Computed values

Mg4Hg2STe5 (space group P3m1), at 2 GPa by hybrid DFT (HSE06) -> density of states within about 0.4 eV of the Fermi level 0.158 states/eV per atom